First-principles data

Within r2SCAN+U and HSE06, monoclinic Sr2CoMoO6 [C2/m] is found to have a static k value of 23.7.